Relaxed structures from a DFT study of these cases:
- Si on N's site with added H near the interface of Si3N4 on the polar faces of GaN
- Si on N's site near the interface of Si3N4 on the polar faces of GaN

They can include metastable forms and reference structures, such as a clean host or a free molecule. Learned potentials proposed many of the starting structures, and made any amorphous part.

A periodic cell (Ga75H21N145Si51, charge +3), relaxed in HSE06:
292
Lattice="11.4786 0 0 -0.4415 11.4701 0 -0.2932 -0.2245 23.9293" pbc="T T T"
H 7.258 10.261 0.014
N 10.163 1.218 0.426
N 0.027 6.617 0.533
N 9.185 4.392 0.674
N 6.998 1.951 0.808
N 3.841 2.702 0.83
N 0.761 3.554 0.826
N 6.134 4.969 0.758
N 2.172 8.841 0.825
N 10.543 9.619 0.779
N 4.307 11.078 0.766
N 1.691 0.418 0.86
N 3.059 5.761 0.884
N 8.307 7.34 0.924
N 5.272 8.064 0.892
N 7.423 10.383 1.001
Ga 8.743 2.484 1.226
Ga 0.406 1.668 1.334
Ga 1.783 7.014 1.343
Ga 10.134 7.822 1.327
Ga 9.235 10.957 1.29
Ga 6.536 0.253 1.424
Ga 3.385 0.889 1.436
Ga 5.694 3.158 1.389
Ga 2.584 4.066 1.449
Ga 10.951 4.86 1.398
Ga 7.847 5.543 1.445
Ga 4.759 6.248 1.4
Ga 0.847 10.164 1.368
Ga 3.924 9.324 1.472
Ga 7.003 8.597 1.552
N 0.361 1.721 3.324
N 8.807 2.479 3.257
N 10.973 4.81 3.328
N 1.698 7.068 3.345
N 10.11 7.818 3.304
N 9.229 10.913 3.286
N 6.547 0.171 3.388
N 3.489 0.925 3.394
N 5.664 3.238 3.358
N 2.579 3.977 3.397
N 7.884 5.525 3.376
N 4.827 6.296 3.379
N 3.922 9.343 3.4
N 0.822 10.098 3.358
N 7.015 8.589 3.465
Ga 1.694 0.434 3.941
Ga 7.022 1.972 3.927
Ga 3.037 5.781 3.944
Ga 10.536 9.616 3.924
Ga 10.1 1.214 3.959
Ga 3.913 2.712 4.002
Ga 0.813 3.487 3.965
Ga 9.219 4.237 3.954
Ga 6.108 5.003 3.997
Ga -0.043 6.574 3.979
Ga 8.357 7.306 3.988
Ga 5.237 8.06 4.035
Ga 2.139 8.838 3.986
Ga 7.465 10.407 3.979
Ga 4.36 11.136 4.03
N 1.704 0.429 5.941
N 10.109 1.182 5.944
N 7.024 1.954 5.918
N 0.824 3.483 5.932
N 9.226 4.233 5.919
N 6.127 5.001 5.95
N 3.038 5.777 5.926
N 10.539 9.592 5.923
N 3.918 2.714 5.962
N -0.054 6.547 5.961
N 8.354 7.309 5.968
N 5.244 8.07 5.983
N 2.15 8.847 5.953
N 7.479 10.386 5.952
N 4.37 11.132 5.985
Ga 10.986 4.741 6.548
Ga 7.893 5.5 6.527
Ga 1.738 7.053 6.54
Ga 10.114 7.824 6.525
Ga 7.012 8.607 6.543
Ga 0.827 10.121 6.521
Ga 9.238 10.874 6.547
Ga 6.584 0.182 6.58
Ga 3.473 0.936 6.578
Ga 0.394 1.708 6.574
Ga 8.775 2.449 6.559
Ga 5.689 3.208 6.564
Ga 2.595 3.994 6.561
Ga 4.799 6.27 6.566
Ga 3.916 9.351 6.577
N 3.472 0.919 8.546
N 8.789 2.426 8.528
N 5.691 3.196 8.528
N 2.597 3.99 8.53
N 10.993 4.759 8.511
N 7.905 5.515 8.477
N 4.807 6.266 8.525
N 1.72 7.063 8.496
N 7.031 8.61 8.506
N 3.895 9.338 8.53
N 0.727 10.089 8.543
N 6.609 0.144 8.559
N 0.401 1.707 8.558
N 9.351 10.772 8.565
Ga 9.219 4.238 9.112
Ga 6.128 4.977 9.136
Ga -0.01 6.529 9.081
Ga 8.287 7.291 9.071
Ga 5.237 8.057 9.116
Si 10.615 9.708 9.137
Ga 1.726 0.454 9.206
Ga 10.13 1.199 9.2
Ga 7.014 1.94 9.187
Ga 3.917 2.717 9.188
Ga 0.864 3.489 9.21
Ga 3.04 5.761 9.169
Ga 2.153 8.815 9.172
Ga 7.494 10.361 9.22
Ga 4.362 11.113 9.167
N 10.625 9.56 10.857
N 9.214 4.29 11.039
N -0.037 6.571 10.996
N 8.36 7.341 10.975
N 10.097 1.188 11.137
N 3.906 2.729 11.145
N 6.154 4.965 11.09
N 3.027 5.782 11.114
N 5.269 8.037 11.053
N 2.174 8.801 11.134
N 4.321 11.072 11.109
N 1.725 0.413 11.168
N 7.01 1.942 11.152
N 0.853 3.502 11.203
N 7.508 10.39 11.193
Ga 10.974 4.805 11.619
Ga 10.112 7.816 11.555
Ga 8.784 2.508 11.719
Ga 7.885 5.576 11.678
Ga 4.819 6.24 11.686
Ga 7.016 8.585 11.674
Ga 3.957 9.271 11.73
Ga 0.927 10.104 11.742
Ga 6.515 0.154 11.763
Ga 3.506 0.938 11.832
Ga 0.381 1.697 11.828
Ga 5.671 3.196 11.762
Ga 1.705 7.017 11.78
Ga 2.627 4.029 11.906
Ga 9.275 10.925 11.904
H 3.579 1.075 13.419
H 0.303 1.519 13.371
N 6.037 0.127 13.586
N 8.886 2.988 13.555
N 10.802 5.201 13.553
N 8.152 5.834 13.583
N 5.013 6.121 13.582
N 10.055 7.885 13.573
N 6.976 8.288 13.557
N 1.413 7.1 13.7
N 4.028 8.703 13.726
N 5.526 3.177 13.835
N 2.932 4.302 13.781
Ga 10.534 9.788 13.807
H -0.014 4.534 13.997
N 1.413 9.729 13.995
N 8.86 0.177 14.102
H 6.498 3.4 14.07
Si 9.158 4.592 14.066
Si 8.367 7.445 14.133
H 4.234 9.632 14.123
Si 5.482 7.627 14.178
Si 4.531 4.677 14.347
Si -0.171 6.776 14.259
H 0.443 2.667 14.44
Si 2.376 8.297 14.489
Si 5.505 1.433 14.63
H 9.114 11.204 14.694
Si 6.84 11.321 14.715
Si 8.718 1.836 14.806
N 0.545 3.411 15.132
Si 2.171 3.927 15.256
Si 1.045 10.64 15.341
N 7.119 1.52 15.385
N 1.516 0.835 15.532
N 10.732 10.599 15.632
N 9.205 4.334 15.726
N 3.377 2.758 15.827
N 8.488 7.944 15.806
N 4.59 0.459 15.93
N 10.081 1.859 15.916
N 5.7 7.671 15.881
N 6.523 10.214 15.932
N -0.404 6.796 15.982
N 4.679 4.857 16.077
Si 10.621 3.474 16.17
N 2.802 8.045 16.162
Si -0.12 0.823 16.27
Si 3.013 1.223 16.328
H 9.01 5.086 16.374
N 1.929 5.273 16.376
Si 7.024 8.638 16.426
Si 9.791 7.586 16.891
Si 4.385 7.926 16.895
N 1.329 10.055 16.944
Si 4.524 3.372 16.996
Si 5.226 10.879 16.959
H 6.377 2.07 17.072
Si 3.418 5.416 17.195
Si 0.482 5.753 17.157
Si -0.333 10.183 17.325
N 4.239 9.561 17.539
N 11.064 4.229 17.604
Si 2.528 9.139 17.646
N 5.648 2.363 17.731
H 6.799 6.048 17.823
N -0.177 0.299 17.95
N 2.535 1.407 17.938
N 10.3 8.912 17.917
N 9.382 6.431 18.06
N 4.045 6.713 18.092
N 7.085 8.78 18.133
N 6.82 0.133 18.177
N 3.468 4.029 18.191
H 2.051 0.645 18.385
N 0.589 6.761 18.569
H 8.727 2.15 18.676
Si 7.912 5.989 18.786
Si 7.35 10.374 18.873
Si 2.662 2.764 18.958
N 9.654 2.21 19.087
Si 10.055 3.893 19.052
Si 5.877 1.291 19.163
N 8.35 4.428 19.327
N 2.099 8.836 19.344
Si 10.349 0.686 19.411
Si 10.553 6.515 19.36
N 8.969 10.676 19.471
Si 10.088 9.298 19.636
Si 6.494 8.127 19.707
Si 4.268 6.278 19.823
N 4.959 -0.07 19.94
Si 1.586 7.261 19.945
N 1.29 3.042 19.974
N 3.819 2.295 20.108
N 10.925 4.987 20.064
N 5.416 4.904 20.166
N 7.488 6.859 20.23
N 2.551 5.862 20.261
N 9.877 7.772 20.296
N 4.887 7.927 20.254
N 6.631 9.753 20.303
N 6.395 2.482 20.366
Si 7.105 4.048 20.433
N 2.129 0.32 20.489
Si 1.117 4.664 20.617
N -0.039 9.896 20.559
Si 1.71 10.065 20.581
Si 3.762 0.732 20.793
Si 4.893 3.366 20.76
Si 4.772 9.737 20.794
Si 1.124 1.602 21.048
N 10.983 0.934 21.112
H -0.397 10.711 21.073
N 0.675 7.361 21.539
Si 8.679 7.368 21.46
H 0.126 8.217 21.488
N 3.129 9.884 21.663
Si 7.253 10.092 21.904
N 8.363 0.278 22.13
N 7.359 4.304 22.166
N 0.763 4.828 22.319
N 8.194 8.742 22.307
H 7.556 0.829 22.439
N 4.511 3.631 22.413
N 9.535 6.025 22.352
N 5.523 10.144 22.386
N 4.067 0.933 22.465
Si 9.798 1.251 22.488
N 1.669 2.295 22.532
N 10.117 3.025 22.51
H 5.482 6.114 22.564
Si -0.182 6.229 22.637
Si 8.965 4.389 22.826
Si 5.783 4.717 22.936
Si 4.048 10.823 22.945
Si 3.423 2.399 23.038
Si 0.373 3.346 23.033
H 1.937 8.618 23.734
H 10.181 9.377 23.689
H 7.958 7.266 23.844
H 5.024 7.891 23.803

A periodic cell (Ga75H21N145Si51, charge +2, net moment 1 μB), relaxed in HSE06:
292
Lattice="11.4786 0 0 -0.4415 11.4701 0 -0.2932 -0.2245 23.9293" pbc="T T T"
H 7.3 10.248 0.014
N 10.164 1.208 0.429
N 0.025 6.611 0.531
N 9.182 4.384 0.67
N 6.998 1.939 0.801
N 3.839 2.693 0.828
N 0.761 3.547 0.824
N 6.132 4.959 0.756
N 2.17 8.834 0.832
N 10.544 9.61 0.785
N 4.306 11.069 0.764
N 1.691 0.404 0.858
N 3.058 5.754 0.876
N 8.307 7.331 0.923
N 5.271 8.057 0.891
N 7.432 10.374 1.004
Ga 8.743 2.473 1.234
Ga 0.408 1.658 1.34
Ga 10.135 7.815 1.338
Ga 9.243 10.946 1.314
Ga 6.539 0.241 1.425
Ga 3.382 0.879 1.441
Ga 5.695 3.146 1.391
Ga 10.949 4.851 1.4
Ga 7.846 5.535 1.446
Ga 4.756 6.24 1.404
Ga 1.782 7.006 1.35
Ga 0.844 10.155 1.389
Ga 2.584 4.06 1.453
Ga 3.923 9.316 1.478
Ga 7.004 8.589 1.556
N 0.365 1.708 3.324
N 8.81 2.461 3.256
N 10.974 4.796 3.324
N 1.697 7.058 3.345
N 10.111 7.804 3.304
N 9.239 10.893 3.304
N 6.551 0.156 3.387
N 3.489 0.912 3.396
N 5.665 3.223 3.355
N 2.58 3.968 3.396
N 7.883 5.508 3.369
N 4.826 6.286 3.377
N 3.922 9.333 3.402
N 0.816 10.085 3.373
N 7.016 8.579 3.463
Ga 7.024 1.958 3.934
Ga 1.694 0.42 3.959
Ga 10.107 1.197 3.974
Ga 3.913 2.7 4.007
Ga 0.814 3.475 3.971
Ga 9.22 4.223 3.957
Ga 6.107 4.99 3.998
Ga 3.034 5.773 3.954
Ga -0.046 6.561 3.991
Ga 8.359 7.29 3.994
Ga 5.241 8.05 4.041
Ga 2.138 8.828 4.001
Ga 10.536 9.587 3.972
Ga 7.472 10.393 3.994
Ga 4.363 11.125 4.037
N 1.707 0.412 5.947
N 7.027 1.94 5.917
N 0.83 3.464 5.93
N 9.228 4.213 5.913
N 6.118 4.984 5.943
N 3.037 5.769 5.928
N -0.05 6.52 5.95
N 8.343 7.28 5.946
N 10.12 1.163 5.951
N 3.918 2.702 5.962
N 5.248 8.06 5.984
N 2.152 8.838 5.961
N 10.537 9.538 5.973
N 7.491 10.373 5.96
N 4.375 11.121 5.988
Ga 7.887 5.477 6.53
Ga 1.728 7.044 6.55
Ga 7.026 8.586 6.548
Ga 6.592 0.166 6.587
Ga 3.475 0.924 6.591
Ga 0.404 1.693 6.593
Ga 8.782 2.432 6.564
Ga 5.691 3.194 6.57
Ga 2.596 3.986 6.566
Ga 10.99 4.72 6.556
Ga 4.799 6.26 6.57
Ga 10.094 7.748 6.629
Ga 3.921 9.339 6.587
Ga 0.826 10.106 6.561
Ga 9.255 10.853 6.583
N 8.791 2.42 8.526
N 5.694 3.184 8.529
N 2.604 3.994 8.532
N 11 4.717 8.511
N 7.877 5.469 8.471
N 4.797 6.264 8.524
N 1.676 7.07 8.499
N 7.085 8.581 8.502
N 3.917 9.327 8.536
N 6.623 0.132 8.56
N 3.497 0.927 8.555
N 0.425 1.708 8.573
N 0.786 10.147 8.573
N 9.374 10.822 8.593
Ga -0.123 6.559 9.022
Ga 8.422 7.251 9
Ga 9.217 4.227 9.102
Ga 6.124 4.972 9.131
Ga 5.28 8.047 9.106
Ga 1.756 0.463 9.236
Ga 10.144 1.211 9.202
Ga 7.023 1.932 9.186
Ga 3.926 2.724 9.188
Ga 0.869 3.491 9.212
Ga 3.014 5.779 9.162
Ga 2.154 8.82 9.173
Si 10.654 9.713 9.155
Ga 7.527 10.347 9.204
Ga 4.377 11.108 9.168
N 8.394 7.353 10.941
N 10.684 9.637 10.921
N 9.22 4.292 11.036
N -0.041 6.594 10.968
N 5.29 8.038 11.044
N 10.115 1.209 11.144
N 3.92 2.749 11.147
N 6.164 4.977 11.085
N 3.029 5.795 11.109
N 2.196 8.812 11.135
N 4.339 11.081 11.113
N 1.764 0.439 11.215
N 7.021 1.945 11.155
N 0.859 3.518 11.209
N 7.525 10.391 11.18
Ga 10.134 7.859 11.537
Ga 10.978 4.832 11.596
Ga 7.903 5.598 11.649
Ga 7.045 8.579 11.646
Ga 8.796 2.514 11.726
Ga 4.824 6.246 11.674
Ga 3.979 9.271 11.712
Ga 6.542 0.15 11.761
Ga 3.543 0.962 11.834
Ga 0.394 1.714 11.84
Ga 5.69 3.212 11.756
Ga 1.697 7.032 11.753
Ga 0.979 10.121 11.809
Ga 9.313 10.915 11.837
Ga 2.629 4.045 11.897
H 3.711 1.153 13.444
H 0.293 1.539 13.384
N 10.8 5.219 13.543
N 6.978 8.291 13.542
N 6.041 0.119 13.58
N 8.879 2.996 13.564
N 8.146 5.839 13.57
N 5.008 6.128 13.576
N 10.044 7.896 13.573
N 1.407 7.125 13.687
N 4.04 8.709 13.716
N 5.519 3.192 13.821
N 2.926 4.309 13.778
Ga 10.376 9.829 13.814
H -0.014 4.555 13.979
N 1.452 9.769 13.967
H 6.488 3.405 14.076
Si 9.156 4.603 14.054
Si 8.364 7.445 14.119
H 4.248 9.642 14.104
N 8.842 0.205 14.172
Si -0.175 6.798 14.247
Si 5.485 7.634 14.164
Si 4.528 4.684 14.335
H 0.427 2.68 14.431
Si 2.383 8.318 14.465
Si 5.452 1.43 14.588
Si 7.262 -0.123 14.735
Si 8.686 1.86 14.829
H 9.088 11.246 14.78
N 0.537 3.419 15.13
Si 2.164 3.93 15.248
Si 1.021 10.643 15.313
N 7.068 1.548 15.384
N 1.495 0.839 15.531
N 10.715 10.605 15.633
N 9.201 4.353 15.719
N 3.364 2.755 15.822
N 8.482 7.952 15.799
N 4.564 0.448 15.921
N 10.063 1.877 15.939
N 5.696 7.674 15.873
N 6.504 10.219 15.935
N -0.407 6.806 15.977
N 4.672 4.853 16.071
N 2.799 8.052 16.146
Si 10.613 3.488 16.164
Si -0.135 0.834 16.272
Si 2.996 1.219 16.322
H 9.009 5.108 16.363
N 1.923 5.277 16.372
Si 7.015 8.644 16.418
Si 9.784 7.592 16.882
Si 4.378 7.929 16.882
N 1.318 10.054 16.923
Si 4.514 3.367 16.986
Si 5.206 10.881 16.951
H 6.346 2.054 17.05
Si 0.477 5.762 17.148
Si 3.414 5.414 17.186
Si -0.338 10.188 17.319
N 4.229 9.559 17.54
N 11.057 4.239 17.6
Si 2.517 9.141 17.628
N 5.632 2.354 17.725
H 6.791 6.05 17.818
N 2.524 1.407 17.935
N 10.294 8.917 17.914
N -0.183 0.3 17.952
N 9.374 6.438 18.055
N 4.038 6.714 18.082
N 7.08 8.78 18.128
N 6.811 0.133 18.173
N 3.461 4.029 18.185
H 2.034 0.648 18.38
N 0.582 6.765 18.565
H 8.733 2.151 18.656
Si 7.906 5.992 18.78
Si 7.341 10.374 18.867
Si 2.653 2.765 18.953
Si 10.05 3.896 19.046
N 9.648 2.213 19.091
Si 5.872 1.291 19.154
N 8.344 4.43 19.32
N 2.088 8.839 19.333
Si 10.343 0.687 19.411
Si 10.546 6.518 19.354
N 8.96 10.678 19.47
Si 10.081 9.3 19.63
Si 6.488 8.128 19.7
Si 4.26 6.28 19.813
N 4.952 -0.067 19.935
Si 1.579 7.264 19.938
N 1.279 3.043 19.969
N 3.804 2.299 20.11
N 10.916 4.99 20.06
N 5.408 4.905 20.16
N 7.481 6.86 20.225
N 4.88 7.927 20.247
N 2.544 5.864 20.255
N 9.87 7.774 20.292
N 6.623 9.754 20.298
N 6.386 2.485 20.357
Si 7.099 4.049 20.427
N 2.122 0.32 20.486
Si 1.107 4.665 20.613
N -0.046 9.896 20.556
Si 1.703 10.064 20.574
Si 3.755 0.733 20.79
Si 4.885 3.367 20.755
Si 4.764 9.739 20.787
Si 1.118 1.602 21.045
N 10.978 0.931 21.112
H -0.403 10.71 21.072
N 0.669 7.359 21.535
Si 8.672 7.367 21.457
H 0.119 8.215 21.486
N 3.122 9.882 21.655
Si 7.243 10.091 21.9
N 8.357 0.274 22.133
N 7.355 4.301 22.161
N 0.756 4.825 22.315
N 9.53 6.022 22.349
N 8.184 8.741 22.301
N 4.508 3.627 22.41
N 5.515 10.142 22.38
H 7.555 0.822 22.463
N 4.061 0.928 22.462
Si 9.795 1.245 22.494
N 1.666 2.293 22.528
N 10.115 3.019 22.51
H 5.481 6.107 22.563
Si -0.186 6.227 22.638
Si 8.961 4.384 22.826
Si 5.78 4.71 22.937
Si 4.042 10.819 22.944
Si 3.42 2.395 23.038
Si 0.37 3.342 23.033
H 1.928 8.617 23.741
H 10.187 9.376 23.695
H 7.96 7.255 23.843
H 5.022 7.884 23.803

A periodic cell (Ga75H21N145Si51, charge +1), relaxed in HSE06:
292
Lattice="11.4786 0 0 -0.4415 11.4701 0 -0.2932 -0.2245 23.9293" pbc="T T T"
H 7.294 10.296 -0.001
N 10.158 1.205 0.427
N 0.015 6.608 0.522
N 9.177 4.378 0.658
N 6.115 4.953 0.741
N 6.991 1.938 0.793
N 3.828 2.69 0.823
N 0.75 3.543 0.82
N 2.152 8.833 0.829
N 10.534 9.609 0.776
N 4.295 11.069 0.76
N 1.677 0.403 0.856
N 3.039 5.751 0.865
N 8.291 7.326 0.901
N 5.248 8.054 0.866
N 7.424 10.384 0.992
Ga 8.736 2.468 1.239
Ga 10.121 7.814 1.329
Ga 9.238 10.942 1.322
Ga 6.529 0.243 1.431
Ga 3.368 0.877 1.444
Ga 0.398 1.657 1.351
Ga 5.685 3.142 1.389
Ga 10.94 4.851 1.402
Ga 7.833 5.525 1.425
Ga 4.738 6.237 1.394
Ga 1.766 7.004 1.357
Ga 0.829 10.154 1.398
Ga 2.572 4.058 1.456
Ga 6.984 8.594 1.517
Ga 3.907 9.315 1.472
N 0.356 1.709 3.334
N 8.808 2.452 3.257
N 5.651 3.213 3.348
N 10.965 4.8 3.321
N 7.866 5.482 3.334
N 1.678 7.057 3.344
N 10.091 7.797 3.282
N 9.236 10.884 3.304
N 6.543 0.155 3.386
N 3.476 0.909 3.394
N 2.566 3.965 3.396
N 4.809 6.28 3.36
N 6.988 8.586 3.417
N 3.905 9.334 3.391
N 0.799 10.082 3.374
Ga 7.019 1.956 3.937
Ga 8.321 7.278 3.939
Ga 1.683 0.414 3.972
Ga 10.101 1.183 3.992
Ga 3.9 2.697 4.011
Ga 0.798 3.481 3.989
Ga 9.214 4.221 3.958
Ga 6.093 4.985 3.987
Ga 3.017 5.774 3.958
Ga -0.07 6.57 4.011
Ga 5.225 8.048 4.023
Ga 2.124 8.827 4.005
Ga 10.524 9.565 3.995
Ga 7.467 10.384 3.989
Ga 4.354 11.123 4.037
N 8.251 7.245 5.837
N 7.032 1.94 5.913
N 0.813 3.479 5.948
N 9.233 4.212 5.909
N 6.093 4.968 5.926
N 3.017 5.772 5.923
N 1.703 0.407 5.953
N 10.123 1.137 5.969
N 3.907 2.698 5.963
N -0.082 6.55 5.959
N 5.219 8.056 5.957
N 2.149 8.844 5.957
N 10.533 9.494 5.981
N 7.497 10.362 5.951
N 4.377 11.125 5.985
Ga 7.866 5.465 6.51
Ga 7.002 8.567 6.516
Ga 6.605 0.161 6.577
Ga 3.473 0.921 6.599
Ga 0.408 1.698 6.602
Ga 8.794 2.43 6.563
Ga 5.685 3.187 6.567
Ga 2.588 3.991 6.573
Ga 10.986 4.767 6.595
Ga 4.786 6.258 6.561
Ga 1.706 7.055 6.559
Ga 3.916 9.339 6.584
Ga 0.815 10.094 6.581
Ga 9.276 10.805 6.61
Ga 9.956 7.698 6.681
N 6.668 0.138 8.546
N 8.84 2.411 8.52
N 5.709 3.177 8.525
N 2.614 4.003 8.538
N 11.017 4.873 8.549
N 7.87 5.438 8.45
N 4.811 6.258 8.513
N 1.76 7.099 8.5
N 7.045 8.573 8.464
N 3.958 9.347 8.53
N 3.528 0.941 8.566
N 0.452 1.741 8.579
N 0.876 10.191 8.588
N 9.469 10.679 8.62
Ga 8.464 7.266 8.853
Ga 9.255 4.255 9.093
Ga 6.141 4.972 9.115
Ga -0.081 6.861 9.093
Ga 5.292 8.043 9.093
Ga 10.185 1.154 9.162
Ga 7.061 1.939 9.168
Ga 3.941 2.738 9.183
Ga 0.853 3.561 9.206
Ga 3.032 5.79 9.161
Ga 2.215 8.849 9.182
Si 10.84 9.542 9.228
Ga 7.562 10.306 9.156
Ga 4.419 11.118 9.153
Ga 1.784 0.487 9.256
N 8.453 7.371 10.871
N 9.247 4.291 11.04
N -0.012 6.627 11.031
N 5.319 8.034 11.034
N 10.787 9.677 11.008
N 10.147 1.218 11.095
N 7.052 1.95 11.142
N 6.195 4.989 11.07
N 3.05 5.804 11.115
N 2.243 8.826 11.148
N 7.549 10.377 11.125
N 4.379 11.088 11.11
N 3.953 2.767 11.154
N 0.875 3.533 11.212
N 1.813 0.452 11.262
Ga 11.002 4.865 11.589
Ga 7.944 5.628 11.604
Ga 10.16 7.907 11.599
Ga 7.087 8.559 11.609
Ga 6.596 0.141 11.72
Ga 8.832 2.508 11.702
Ga 5.735 3.233 11.744
Ga 4.851 6.247 11.662
Ga 4.022 9.268 11.711
Ga 9.382 10.883 11.668
Ga 3.599 0.978 11.789
Ga 0.412 1.725 11.826
Ga 1.724 7.053 11.772
Ga 2.642 4.06 11.888
Ga 1.052 10.121 11.923
H 0.253 1.543 13.371
N 6.115 0.104 13.546
H 3.924 1.236 13.487
N 10.799 5.252 13.548
N 6.99 8.274 13.525
N 8.934 2.913 13.576
N 8.153 5.808 13.551
N 5.022 6.119 13.568
N 9.995 7.973 13.598
N 1.395 7.172 13.701
N 4.079 8.694 13.717
N 5.547 3.209 13.803
N 2.938 4.305 13.774
N 1.602 9.838 13.942
Ga 9.842 10.196 13.926
H 0.014 4.62 13.977
Si 9.173 4.568 14.025
H 6.507 3.415 14.087
Si 8.373 7.427 14.106
H 4.282 9.625 14.108
Si -0.209 6.877 14.235
Si 5.502 7.62 14.155
Si 4.543 4.68 14.324
H 0.419 2.697 14.411
Si 5.393 1.42 14.499
Si 2.41 8.345 14.454
N 8.889 0.012 14.647
Si 6.753 11.329 14.803
Si 8.696 1.844 14.908
N 0.543 3.422 15.122
Si 2.17 3.93 15.238
Si 1.024 10.632 15.266
N 7.045 1.542 15.373
N 1.509 0.834 15.513
N 10.75 10.617 15.616
H 8.683 11.268 15.616
N 9.19 4.322 15.699
N 3.369 2.746 15.811
N 8.457 7.945 15.805
N 4.556 0.422 15.905
N 5.687 7.637 15.876
N 10.089 1.89 15.991
N -0.418 6.821 15.975
N 6.41 10.173 15.956
N 4.676 4.843 16.065
N 2.8 8.047 16.143
Si 10.627 3.503 16.159
Si -0.093 0.845 16.279
Si 3.003 1.206 16.306
H 8.975 5.085 16.326
N 1.925 5.275 16.367
Si 6.987 8.615 16.428
Si 9.771 7.595 16.875
Si 4.368 7.917 16.881
N 1.322 10.048 16.898
H 6.323 2.021 17.024
Si 4.514 3.355 16.973
Si 5.158 10.86 16.968
Si 0.477 5.779 17.131
Si 3.416 5.404 17.179
Si -0.326 10.181 17.298
N 11.057 4.259 17.592
Si 2.502 9.126 17.62
N 4.21 9.537 17.57
N 5.626 2.335 17.713
H 6.785 6.044 17.817
N 2.524 1.398 17.922
N 10.286 8.925 17.901
N -0.169 0.288 17.955
N 9.367 6.44 18.052
N 4.034 6.701 18.082
N 7.073 8.765 18.137
N 6.803 0.118 18.169
N 3.461 4.016 18.176
H 2.038 0.637 18.367
N 0.578 6.769 18.558
H 8.739 2.151 18.654
Si 7.903 5.988 18.775
Si 2.65 2.756 18.941
Si 7.331 10.363 18.868
Si 10.051 3.898 19.034
Si 5.87 1.284 19.146
N 9.656 2.212 19.083
N 8.34 4.424 19.311
Si 10.543 6.518 19.344
N 2.073 8.835 19.33
Si 10.346 0.683 19.404
N 8.951 10.678 19.461
Si 10.077 9.301 19.619
Si 6.48 8.117 19.706
Si 4.252 6.272 19.808
N 4.947 -0.072 19.931
Si 1.57 7.259 19.935
N 1.274 3.037 19.959
N 3.798 2.292 20.103
N 10.913 4.99 20.053
N 5.402 4.897 20.152
N 7.476 6.849 20.226
N 6.38 2.48 20.347
N 2.535 5.858 20.251
N 9.865 7.774 20.282
N 4.873 7.916 20.251
N 6.615 9.745 20.299
Si 7.094 4.044 20.419
N 2.116 0.316 20.479
Si 1.101 4.659 20.607
N -0.054 9.892 20.556
Si 1.694 10.06 20.569
Si 4.879 3.36 20.746
Si 3.749 0.728 20.785
Si 4.756 9.734 20.784
Si 1.112 1.598 21.039
N 10.973 0.925 21.108
H -0.411 10.706 21.072
Si 8.671 7.361 21.45
N 0.662 7.353 21.531
H 0.112 8.209 21.482
N 3.115 9.879 21.65
Si 7.237 10.083 21.899
N 8.352 0.267 22.131
N 7.349 4.293 22.152
N 0.748 4.818 22.308
N 9.525 6.015 22.337
N 8.18 8.734 22.292
N 4.498 3.62 22.399
N 5.507 10.139 22.376
H 7.553 0.811 22.474
N 4.054 0.925 22.456
Si 9.791 1.238 22.497
N 1.659 2.289 22.521
N 10.11 3.012 22.501
H 5.474 6.099 22.547
Si -0.192 6.22 22.636
Si 8.956 4.376 22.818
Si 5.77 4.703 22.927
Si 4.034 10.817 22.943
Si 3.411 2.39 23.035
Si 0.363 3.336 23.031
H 1.905 8.614 23.739
H 10.181 9.382 23.687
H 7.952 7.246 23.821
H 4.983 7.877 23.777
